Computed values

ThRhSi (I41md, tetragonal), element: H
functional: r2SCAN meta-GGA
average binding energy of interstitial H: 0.39 eV per atom
volume expansion upon H insertion: 1.7 %
number of H atoms inserted per formula unit: 0.5
decomposition energy after filling with hydrogen (negative if stable): 50 meV per atom
volume increase per H atom: 2.1 Å^3

Cu2PdCl4 (C2/m)
functional: HSEsol
computed band gap: 1.55 eV

KBaLu3O6 (C2, monoclinic)
functional: r2SCAN meta-GGA
cell volume per atom: 16.6 Å³ per atom

VPt3 (P63/mmc, hexagonal), nonmagnetic calculation
functional: DFT (PBE)
shear modulus of elasticity: 76 GPa
modulus of elasticity in tension: 207 GPa